{"formula": "Si(110)–SiO2 interface", "case": "interstitial H (charge -1; 2.6 Å into the Si from the interface; nearest its centre are H at 0.0 Å, Si at 1.7 Å and Si at 2.4 Å) in a stack", "xc": "PBEsol on HSE06 geometries", "remark": "atoms' shifts narrowly missed their lab check; one small model of the interface", "change in initial-state Si 2p binding energy caused by the defect at one atom 4.2 Å from its centre [eV]": -0.34, "change in initial-state Si 2p binding energy caused by the defect at one atom 4.3 Å from its centre [eV]": -0.35, "change in initial-state Si 2p binding energy caused by the defect at one atom 4.4 Å from its centre [eV]": -0.29}
{"formula": "Si3N4 on the polar faces of GaN", "case": "N dangling bond (backed by two Si) (charge 0; spin moment 1 μB; 3.3 Å into the amorphous Si3N4 from the interface at the Ga face (0001) of GaN; nearest its centre are N at 0.0 Å, Si at 1.7 Å and Si at 1.7 Å) in a stack", "xc": "PBEsol on HSE06 geometries", "remark": "atoms' shifts narrowly missed their lab check; one small model of the interface", "change in initial-state Si 2p binding energy caused by the defect at one atom 2.8 Å from its centre [eV]": -0.01, "change in initial-state N 1s binding energy caused by the defect at one atom 2.8 Å from its centre [eV]": -0.06, "change in initial-state N 1s binding energy caused by the defect at one atom 2.9 Å from its centre [eV]": -0.01, "defect-induced initial-state N 1s binding-energy shift for one atom 3.1 Å from the defect center (lower-valued of 2 site types at that distance) [eV]": -0.06, "defect-induced initial-state N 1s binding-energy shift for one atom 3.1 Å from the defect center (higher-valued of 2 site types at that distance) [eV]": 0.02, "change in initial-state N 1s binding energy caused by the defect at one atom 3.2 Å from its centre [eV]": -0.24}
{"formula": "SiO2/Si3N4", "case": "interstitial O (charge 0; 2.9 Å into the amorphous Si3N4 from the interface; nearest its centre are O at 0.0 Å, Si at 1.6 Å and Si at 1.6 Å) in a stack", "xc": "PBEsol on HSE06 geometries", "remark": "atoms' shifts narrowly missed their lab check; one small model of the interface; atoms move off their sites", "defect-induced initial-state Si 2p binding-energy shift for one atom 1.6 Å from the defect center (lower-valued of 2 site types at that distance) [eV]": -0.28, "defect-induced initial-state Si 2p binding-energy shift for one atom 1.6 Å from the defect center (higher-valued of 2 site types at that distance) [eV]": 0.19, "defect-induced initial-state N 1s binding-energy shift for one atom 2.6 Å from the defect center (lower-valued of 2 site types at that distance) [eV]": -0.20, "defect-induced initial-state N 1s binding-energy shift for one atom 2.6 Å from the defect center (higher-valued of 2 site types at that distance) [eV]": 1.20, "N 1s initial-state CLS induced by the defect, mean over 2 atoms at a distance of 2.7 Å from the defect centre, 3rd highest in value among 3 atom classes at that distance [eV]": -0.24, "initial-state contribution to the defect-induced N 1s binding-energy shift ΔEB of an individual atom 2.7 Å from the defect center (algebraically 2nd highest of 3 distinct shifts at that distance) [eV]": -0.14}
{"formula": "SiO2 on a 4H-SiC(1-100) substrate", "case": "interstitial H (charge +1; 1.3 Å into the amorphous SiO2 from the interface; nearest its centre are H at 0.0 Å, O at 1.0 Å and O at 1.5 Å) in a stack", "xc": "PBEsol on HSE06 geometries", "remark": "atoms' shifts narrowly missed their lab check; one small model of the interface", "change in initial-state Si 2p binding energy caused by the defect at one atom 2.7 Å from its centre [eV]": 0.93, "change in initial-state O 1s binding energy caused by the defect at one atom 2.7 Å from its centre [eV]": 0.72, "average initial-state O 1s BE shift due to the defect for 2 atoms 3.1 Å from its center [eV]": 0.73, "change in initial-state C 1s binding energy caused by the defect at one atom 3.3 Å from its centre [eV]": 0.61, "defect-induced initial-state O 1s binding-energy shift for one atom 3.3 Å from the defect center (lower-valued of 2 site types at that distance) [eV]": 0.45, "defect-induced initial-state O 1s binding-energy shift for one atom 3.3 Å from the defect center (higher-valued of 2 site types at that distance) [eV]": 0.51}